crystal  symmetry  method  result
Sr2NiPd4As3  P-4m2  r2SCAN meta-GGA  worst-axis ρ0λ 33.4 ×10⁻¹⁶ Ω m²
WP4O12  C2/c  HSE06 hybrid DFT  maximum absolute local magnetic moment on W (atomic-sphere integration) 0.91 Bohr magnetons
Cu2MgAsSe4  I-42m  r2SCAN meta-GGA  real relative permittivity (n² − k²) at 633 nm 10; imaginary dielectric function ε2(633 nm) 5.3
CePtAl2  Cmcm  r2SCAN meta-GGA  magnitude of ms(Ce) with SOC 0.98 Bohr magnetons